Simulation summary

Sr2Ir4ZnSn3 (P-4m2, no. 115)
functional: r2SCAN
formation energy per atom: -0.5 eV per atom

NaSrMnBr5 (C2/c)
functional: r2SCAN+U+rVV10
DOS effective mass md* of the conduction band: 0.41 m_0
300 K effective density of conduction-band states NC: 6.5e+18 cm^-3
E(next same-spin CB) − E(lowest CB): 0.24 eV
hole mass: 4.4 m_0
hole DOS effective mass: 3.7 m_0
effective valence band density of states (300 K): 1.8e+20 cm^-3

CaMgZn4 (F-43m, no. 216)
functional: r2SCAN
average volume of calcium atoms by Bader partitioning: 13.7 Å^3
average volume of magnesium atoms by Bader partitioning: 7.7 Å^3
average volume of zinc atoms by Bader partitioning: 21.5 Å^3

Nb4FeGe3 (I4/mcm, no. 140)
functional: r2SCAN
G-modulus: 93.6 GPa
modulus of elasticity in tension: 240 GPa
Poisson's ratio: 0.28
D_calc: 8.44 g/cm^3
K: 182 GPa
universal anisotropy: 0.38

ScCoIr2Ga4 (R-3m, no. 166), 193Ir Mössbauer spectrum
functional: r2SCAN
isomer shift at Ir nuclei with respect to a metallic Ir absorber: -0.04 mm/s

Sr3Mn2ZrO9 (P-3m1, no. 164)
functional: r2SCAN+U
bulk modulus B0: 177 GPa

Ca3ZnAl3 (C2/m, no. 12)
functional: r2SCAN
elastic constant C11: 76.5 GPa
elastic constant C12: 28.1 GPa
elastic constant C13: 26.6 GPa
elastic constant C22: 66.1 GPa
elastic constant C23: 31.3 GPa
elastic constant C33: 77.0 GPa

CoRuAlSi (Pmmm, no. 47)
functional: r2SCAN
3p orbital population per Si atom (occupied states): 2.7
centroid of the occupied Si 3p PDOS (EF = 0): -5.43 eV

BaAgSF (P4/nmm, no. 129)
functional: r2SCAN
electric field gradient (EFG) Vzz at silver nuclei: -0.173 ×10²¹ V/m²
η of the EFG at Ag: 0.00
electric field gradient (EFG) Vzz at barium nuclei: 1.79 ×10²¹ V/m²
η of the EFG at Ba: 0.00
abs(CQ) for Ba: 10.2 MHz
highest Ba NQR frequency: 5.12 MHz

Zr4InC2Te (P-6m2)
functional: r2SCAN
minimum Zr–C interatomic distance: 2.33 Å
minimum Zr–Te interatomic distance: 2.95 Å
minimum Zr–In interatomic distance: 3.18 Å

Y5Mg3 (P4/mmm, no. 123)
functional: r2SCAN
elastic constant C11: 66.2 GPa
elastic constant C12: 24.7 GPa
elastic constant C13: 37.0 GPa
elastic constant C33: 53.9 GPa
elastic constant C44: 46.9 GPa
elastic constant C66: 34.7 GPa

Pr3Si2S8I (C2/c, no. 15)
functional: r2SCAN
G-modulus: 24.0 GPa
modulus of elasticity in tension: 62.5 GPa
Poisson's ratio: 0.30
D_calc: 4.17 g/cm^3
K: 51.1 GPa
universal anisotropy: 0.62
observed: density 4.326 g/cm³ (monoclinic, single crystal, calculated from X-ray cell)

Cu6AgGa (P-6m2, no. 187)
functional: r2SCAN
L*: 88
a*: 4
CIELAB yellow-blue coordinate b*: 11
metric chroma C*ab: 12

ScRuIrGa (F-43m)
functional: r2SCAN
electronic DOS at the Fermi energy: 0.68 per eV per atom

CsAg2BrCl2 (P2_1/m, no. 11)
functional: r2SCAN+rVV10
DOS effective mass md* of the conduction band: 0.48 m_0
300 K effective density of conduction-band states NC: 8.4e+18 cm^-3
ΔE to next CB: 2.32 eV
hole mass: 3.1 m_0
hole DOS effective mass: 5.6 m_0
effective valence band density of states (300 K): 3.3e+20 cm^-3

Ca2AlF8 (C2/m, no. 12)
functional: r2SCAN
abs(CQ) for Al: 5.98 MHz
highest Al NQR frequency: 1.79 MHz

WFe2Ni2 (C2/m, no. 12)
functional: r2SCAN
reflectivity (450 nm): 58 %
reflectivity (550 nm): 57 %
reflectivity (633 nm): 59 %
reflectivity (650 nm): 59 %

GdH3 (P-3c1)
functional: r2SCAN
electric field gradient (EFG) Vzz at gadolinium nuclei: 7.07 ×10²¹ V/m²
η of the EFG at Gd: 0.08
abs(CQ) for Gd: 217 MHz
highest Gd NQR frequency: 109 MHz

Sr2Au4ZnSi3 (P-4m2, no. 115)
functional: r2SCAN
partial DOS of Sr 4d states at EF per eV and Sr atom: 0.54
partial DOS of Au 5d states at EF per eV and Au atom: 0.12
partial DOS of Zn 3d states at EF per eV and Zn atom: 0.008
partial DOS of Si 3p states at EF per eV and Si atom: 0.48

C12H12CoN10O2 (Aea2)
functional: r2SCAN+rVV10
D_calc: 1.76 g/cm^3

ScZrSe3 (P-6c2, no. 188)
functional: r2SCAN
minimum Sc–Se interatomic distance: 2.71 Å
minimum Zr–Se interatomic distance: 2.73 Å

Sr2RhAs (P2_1/m, no. 11)
functional: r2SCAN+rVV10
absorptive part of the interband relative permittivity at 3 eV: 8.5
absorptive part of the interband relative permittivity at 5 eV: 6.8

LaMg9Rh3 (C2/m)
functional: r2SCAN
absorptive part of the interband relative permittivity at 3 eV: 8.9
absorptive part of the interband relative permittivity at 5 eV: 4.4

Pt8B2P (C2/m, no. 12)
functional: r2SCAN
elastic constant C46: 33.8 GPa